At the r2SCAN meta-GGA level, Ag dissolved in NiSi2 in Fm-3m (Δμ_i ≤ 0 and vacancy E_f ≥ 0 as the only bounds on the rich limits, no limits from other compounds) (remark: not checked against measurements) shows an activation energy for interstitial diffusion at equilibrium under Ni-rich conditions, referenced to the most stable site of 5.61 eV and an activation energy for interstitial diffusion at equilibrium under Si-rich conditions, referenced to the most stable site of 5.44 eV.

According to RPBE on r2SCAN geometries, Ga dissolved in Mo3Si in Pm-3n (Δμ_i ≤ 0 and vacancy E_f ≥ 0 as the only bounds on the rich limits, no limits from other compounds) (remark: not checked against measurements) has an activation energy for interstitial diffusion at equilibrium under Mo-rich conditions, referenced to the most stable site of 7.68 eV and an activation energy for interstitial diffusion at equilibrium under Si-rich conditions, referenced to the most stable site of 6.45 eV.

According to optB86b-vdW on r2SCAN geometries, Re dissolved in TaN in P-62m (Δμ_i ≤ 0 and vacancy E_f ≥ 0 as the only bounds on the rich limits, no limits from other compounds) (remark: not checked against measurements; may not be converged with the cell's size; this route is in doubt) has an activation energy for interstitial diffusion at equilibrium under Ta-rich conditions, referenced to the most stable site of 8.24 eV and an activation energy for interstitial diffusion at equilibrium under N-rich conditions, referenced to the most stable site of 10.92 eV.

According to optB86b-vdW on r2SCAN geometries, dissolved Be in CoSi2 in Fm-3m (rich limits set by the pure elements or spontaneous vacancies, ignoring other compounds) (remark: not checked against measurements) has an activation energy for interstitial diffusion at equilibrium under Co-rich conditions, referenced to the most stable site of 2.61 eV and an activation energy for interstitial diffusion at equilibrium under Si-rich conditions, referenced to the most stable site of 2.81 eV.

According to r2SCAN meta-GGA, Be dissolved in Ta4N5 in I4/m (Δμ_i ≤ 0 and vacancy E_f ≥ 0 as the only bounds on the rich limits, no limits from other compounds) (remark: not checked against measurements; this route is in doubt) has an activation energy for interstitial diffusion at equilibrium under Ta-rich conditions, referenced to the most stable site of 4.58 eV and an activation energy for interstitial diffusion at equilibrium under N-rich conditions, referenced to the most stable site of 6.20 eV.

At the RPBE on r2SCAN geometries level, Rh dissolved in TaC in Fm-3m (Δμ_i ≤ 0 and vacancy E_f ≥ 0 as the only bounds on the rich limits, no limits from other compounds) (remark: not checked against measurements) shows an activation energy for interstitial diffusion at equilibrium under Ta-rich conditions, referenced to the most stable site of 6.86 eV and an activation energy for interstitial diffusion at equilibrium under C-rich conditions, referenced to the most stable site of 7.28 eV.

According to r2SCAN meta-GGA, Ge dissolved in TiSi in Pnma (Δμ_i ≤ 0 and vacancy E_f ≥ 0 as the only bounds on the rich limits, no limits from other compounds) (remark: not checked against measurements) has an activation energy for interstitial diffusion at equilibrium under Ti-rich conditions, referenced to the most stable site of 7.45 eV and an activation energy for interstitial diffusion at equilibrium under Si-rich conditions, referenced to the most stable site of 5.84 eV.